Calculated properties

DFT-PBEsol run on La4Ru4AlGa [C2], under biaxial strain of +1.2% in the (100) plane finished: D(E) averaged from about 0.2 eV below to about 0.2 eV above EF = 0.582 states/eV per atom, strain energy = 1.609 meV atom⁻¹, mean biaxial stress (tension positive) = 1.090 GPa
DFT (r2SCAN) run on Cu3Al2Sn [Amm2] finished: D(E) averaged from about 0.2 eV below to about 0.2 eV above EF = 0.338 states/eV per atom
hybrid DFT (HSE06) run on Ta2Ru2SiGe [Pm] finished: D(E) averaged from about 0.2 eV below to about 0.2 eV above EF = 0.496 states/eV per atom
rev-vdW-DF2 run on CaIrGaSn [Cmc21], at a pressure of 1 GPa finished: D(E) averaged from about 0.2 eV below to about 0.2 eV above EF = 0.474 states/eV per atom
hybrid DFT (HSE06) run on In4NPAs2 [P3m1], at a pressure of 2 GPa finished: D(E) averaged from about 0.2 eV below to about 0.2 eV above EF = 0.049 states/eV per atom
hybrid DFT (HSE06) run on LaAlO [P4/nmm], under biaxial strain of +1% in the (001) plane finished: D(E) averaged from about 0.2 eV below to about 0.2 eV above EF = 0.386 states/eV per atom
hybrid DFT (HSE06) run on NbO2 [I41/amd] finished: D(E) averaged from about 0.2 eV below to about 0.2 eV above EF = 0.183 states/eV per atom, shear modulus (VRH average) = 107.8 GPa, aggregate Young's modulus Y (VRH) = 276.7 GPa, structural energy difference relative to the I41/a form = 102.2 meV atom⁻¹, Hill-averaged Poisson ratio = 0.284, polycrystalline longitudinal elastic wave velocity vl = 7.755 km s⁻¹; vs observed: NbO2 (tetragonal, I41/a): shear modulus = 97.7 GPa (298 K, Hill average from single-crystal constants, ultrasonic pulse), Poisson's ratio = 0.318 (298 K, Hill average from single-crystal constants, ultrasonic pulse), longitudinal speed of sound = 7.832 km/s (296 K, Hill average from single-crystal constants, ultrasonic pulse)
DFT (r2SCAN) run on Fe3Pd4 [C2/m] finished: D(E) averaged from about 0.2 eV below to about 0.2 eV above EF = 0.567 states/eV per atom, spin polarisation of the electronic states near the Fermi level = -57.52 %, shear modulus (VRH average) = 51.29 GPa, aggregate Young's modulus Y (VRH) = 140.2 GPa, maximum site-projected spin moment = 3.302 μB, Hill-averaged Poisson ratio = 0.367
DFT (LDA) run on Si2C3 [R3m], at a pressure of 6 GPa (remark: doubtful: the cells may differ in a second way, such as a distortion that only some of them made, so their differences needn't come from the stated change) finished: D(E) averaged from about 0.2 eV below to about 0.2 eV above EF = 0.059 states/eV per atom
DFT-PBEsol run on CuPt-ordered InAs0.5Sb0.5, at a pressure of 4 GPa finished: D(E) averaged from about 0.2 eV below to about 0.2 eV above EF = 0.031 states/eV per atom
hybrid DFT (HSE06) run on MnB [Cmcm], +3% biaxial strain in the (001) plane, other dimensions held finished: D(E) averaged from about 0.2 eV below to about 0.2 eV above EF = 0.269 states/eV per atom, spin polarisation of the electronic states near the Fermi level = -17.92 %, maximum site-projected spin moment = 2.858 μB
PBEsol+SOC run on Ta7Co [I4/mmm] finished: D(E) averaged from about 0.2 eV below to about 0.2 eV above EF = 0.853 states/eV per atom, maximum site-projected spin moment = 0.629 μB, maximum on-site orbital magnetic moment (absolute value) = 0.059 μB
r²SCAN+rVV10 run on BaPb5 [P6/mmm], on the lattice of BaSn5 (remark: doubtful) finished: D(E) averaged from about 0.2 eV below to about 0.2 eV above EF = 0.411 states/eV per atom
hybrid DFT (HSE06) run on Hg4Ag [I4/m] finished: D(E) averaged from about 0.2 eV below to about 0.2 eV above EF = 0.234 states/eV per atom
DFT-PBEsol run on Ni2PtAl3 [Cmmm] finished: D(E) averaged from about 0.2 eV below to about 0.2 eV above EF = 0.389 states/eV per atom
hybrid DFT (HSE06) run on Pd2NiSn4 [R-3m] finished: D(E) averaged from about 0.2 eV below to about 0.2 eV above EF = 0.289 states/eV per atom
DFT-PBEsol run on ZrNiSi3 [Cmmm] finished: D(E) averaged from about 0.2 eV below to about 0.2 eV above EF = 0.211 states/eV per atom, shear modulus (VRH average) = 98.38 GPa, aggregate Young's modulus Y (VRH) = 244.6 GPa, Hill-averaged Poisson ratio = 0.243, polycrystalline longitudinal elastic wave velocity vl = 7.416 km s⁻¹, polycrystalline transverse sound velocity = 4.321 km s⁻¹
r²SCAN+SOC run on YTiPt6 [P4/mmm], +3.38% shear strain between [110] and [001] finished: D(E) averaged from about 0.2 eV below to about 0.2 eV above EF = 0.490 states/eV per atom, strain energy = 6.173 meV atom⁻¹, shear stress σs = 3.654 GPa
DFT (LDA) run on V6WFe [P4/mmm] finished: D(E) averaged from about 0.2 eV below to about 0.2 eV above EF = 0.992 states/eV per atom
DFT (r2SCAN) run on TaNb3As2P2 [C2], under biaxial strain of +1.5% in the (001) plane finished: D(E) averaged from about 0.2 eV below to about 0.2 eV above EF = 0.150 states/eV per atom, strain energy = 9.116 meV atom⁻¹, mean biaxial stress (tension positive) = 5.869 GPa
DFT (r2SCAN) run on Pd2InTe [P-6m2] finished: D(E) averaged from about 0.2 eV below to about 0.2 eV above EF = 0.500 states/eV per atom, mean Fermi velocity ⟨vF⟩ = 5.288 10⁵ m/s, shear modulus (VRH average) = 28.90 GPa, aggregate Young's modulus Y (VRH) = 79.54 GPa, elastic stiffness constant C11 = 130.9 GPa, elastic stiffness constant C12 = 96.83 GPa
DFT-PBEsol run on T′-La2CuO4 [I4/mmm] finished: D(E) averaged from about 0.2 eV below to about 0.2 eV above EF = 0.124 states/eV per atom
DFT-PBEsol run on Y4AuAl3 [Pmm2] finished: D(E) averaged from about 0.2 eV below to about 0.2 eV above EF = 0.914 states/eV per atom
r²SCAN+SOC run on MnCu4Hg5 [P4/mmm] finished: D(E) averaged from about 0.2 eV below to about 0.2 eV above EF = 0.284 states/eV per atom, maximum site-projected spin moment = 4.139 μB, maximum on-site orbital magnetic moment (absolute value) = 0.009 μB